Calculated properties

baddeleyite (ZrO2), Sn on the Zr site (SnZr), charge -1, spin 1/2, about C1 symmetry, nucleus: Sn with 6 O at 2.07 to 2.37 Å, part of the defect and with the most spin; r2SCAN on HSE06 geometries (remark: this charge is never the stable one); net spin on the atom (in its Voronoi cell) 0.376 electrons